{"formula": "otherwise H-covered Si(110)", "case": "band of the antisymmetric Ge-H stretch of GeH3 bonded to Ge (one mode per cell) at the reacting site before the step GeH3* → GeH* + H2(g) (at two bonded surface atoms (Ge-GeH3 and Ge-H)), 1.3 nm² cell", "xc": "rev-vdW-DF2", "mean length of the stretching bonds [Å]": 1.544}
{"formula": "(0001)-oriented β-Si3N4 with 6.0 NH2 and 6.0 NH surface species per nm²", "case": "band of the C-H stretch of CH3 bonded to N (the higher in wavenumber of 2 such; 2 modes per cell) at the reacting site after the step N-H* + SiMe3(NMe2) → N-SiMe2(NMe2)* + CH4, 1.5 nm² cell", "xc": "rev-vdW-DF2", "remark": "the product may have lower forms", "mean length of the stretching bonds [Å]": 1.108}